Simulation summary

Q: What does DFT-PBEsol give for Mo5Mn3 (P4/mmm)?
A: The total magnetic moment per atom is 0.4 μB/atom.

Q: What does r²SCAN+rVV10 give for Al₅Pt₂Ta (I4/mmm)?
A: The cell volume per atom is 15 Å^3/atom.

Q: What does DFT-PBEsol give for Co₅NbTi₄ (P4/mmm) (at 4 GPa)?
A: The cell volume per atom is 13 Å^3/atom.

Task: estimate the mBEEF result for HgEu (R3̄m).
Answer: total magnetic moment per atom 3.9 μB/atom